Calculated properties

Crystal & Symmetry & Case & measured & Functional & Remark & Result \\
\hline
Sb$_2$SeO$_6$ & Ccce & - & - & SCAN & - & threshold energy for strong absorption (10 per micrometer) 3.288 eV; reflectance (589 nm) 19.97 %; refractive index at a wavelength of 589 nm 2.616; extinction coefficient at 589 nm 0.002; refractive index at a wavelength of 193 nm 2.153; extinction coefficient at 193 nm 1.793 \\
Nb$_7$Mn & I4/mmm & - & - & LDA (VWN) & - & DOS near E$_F$ (about ±0.2 eV) 1.031 states/eV per atom \\
IrCu$_5$ & P4/mmm & - & - & PBEsol & - & atomic volume 11.9 A^3/atom \\
Si$_2$C$_3$ & C2/m & +2% uniaxial deformation along [100], cell otherwise fixed & - & GFN1-xTB (tight binding) & doubtful & hole effective mass (harmonic mean over directions) 0.424 m_0 \\
Ge$_4$RuP$_4$ & P1 & - & - & MACE-MPA-0+D3(BJ) (machine-learned potential) & - & shear modulus (VRH average) 49.47 GPa; aggregate Young's modulus Y (VRH) 129.7 GPa; Poisson's ratio ν$_H$ in the Hill approximation 0.311; v$_L$ (polycrystal) 5.835 km s⁻¹; polycrystalline shear wave velocity 3.056 km s⁻¹; Θ$_D$ (elastic) 388.6 K \\
C$_2$H$_3$N (acetonitrile) & P2$_1$/c & - & - & PET-OMAD-S+D3(BJ) (machine-learned potential) & - & lowest zone-centre optic mode frequency (negative when imaginary) 66.04 cm-1 \\
Ba$_2$PtPdSn$_4$ & Amm2 & - & - & r2SCAN & - & a-axis length 7.745 Å; lattice parameter b 4.446 Å; unit cell dimension c 12.85 Å; density ρ 7.886 g cm⁻³; mean nearest-neighbor separation 2.956 Å \\
CaGa4O7 & C2/c & +2.4% uniaxial strain along [100], other dimensions held & - & r2SCAN & - & strain energy 3.456 meV atom⁻¹; uniaxial stress σ (positive in tension) 3.581 GPa \\
PbNi2Br6 & P-31m & - & - & LDA & doubtful: the gap is so narrow that the bands may be inverted & electron effective mass m* 1.21 m_0 \\
chalcopyrite CdSiAs2 & I-42d & -0.75% biaxial strain in the (100) plane & unstrained CdSiAs2 (I-42d): band gap = 1.6 eV & HSE06 & - & calculated E$_g$ 1.52 eV \\
Rh$_3$MnAs$_4$ & Pm & - & - & PBEsol & - & v$_L$ (polycrystal) 5.484 km s⁻¹; polycrystalline shear wave velocity 2.852 km s⁻¹; Θ$_D$ (elastic) 387.3 K \\
ordered SnS$_{1.5}$Te$_{0.5}$ & P3m1 & - & - & v2-sregTM & - & DOS near E$_F$ (about ±0.2 eV) 0.210 states/eV per atom \\
MgCdZn$_4$Se$_6$ & P3m1 & - & - & r2SCAN & - & electron effective mass m* 0.13 m_0 \\
C$_{10}$H$_4$Bi$_2$S$_2$ & P2$_1$/c & (001) in-plane biaxial strain of +1% & - & HSE06+D3(BJ) & - & atomic volume 13.9 A^3/atom \\
lithium niobate-type magnesium titanate & - & - & - & r2SCAN+rVV10 & - & hole effective mass (harmonic mean over directions) 1.948 m_0 \\
CoAl$_4$Ni$_2$Cu & P4mm & - & - & PET-OMat-S (machine-learned potential) & - & shear modulus (VRH average) 69.91 GPa; aggregate Young's modulus Y (VRH) 181.1 GPa; elastic constant C$_{11}$ 192.2 GPa; elastic constant C$_{12}$ 128.7 GPa; elastic constant C$_{13}$ 123.7 GPa; elastic constant C$_{33}$ 192.1 GPa \\